First-principles data

With r²SCAN + SOC, we obtain for electrons in ZnGaON (Pca21) a maximum power factor per unit relaxation time (PF/τ) at 300 K of 1.8 ×10¹⁰ W/(m K² s), a maximum power factor per unit relaxation time (PF/τ) at 600 K of 4.8 ×10¹⁰ W/(m K² s) and a maximum power factor per unit relaxation time (PF/τ) at 900 K of 8.7 ×10¹⁰ W/(m K² s).
With DFT (r2SCAN), we obtain for BaAlGeF (P4/nmm) an average phonon frequency of the Ba atoms of 97 1/cm, an average phonon frequency of the Al atoms of 243 1/cm, an average phonon frequency of the Ge atoms of 146 1/cm and an average phonon frequency of the F atoms of 228 1/cm.